At the PBEsol ΔSCF on r²SCAN+rVV10 geometries level, a surface Pd atom (bonded to 9 Pd, and to Cl of the adsorbate; level with the adsorbate-free surface's top heavy atom; one of 3 alike) beside reacted ClF3 (split into Cl (on Pd) and 3 × F (on Pd)) on bare Pd(111) surface (adsorbed at an areal density of 0.95/nm²) (remark: its lab check passed, but had no case like this; other products may be lower) shows a Pd 3d5/2 binding energy (referenced to the Fermi level, calibrated to one measured line) of 334.99 eV and an EB(Pd 3d5/2) − EB(substrate Pd 3d5/2) of -0.09 eV.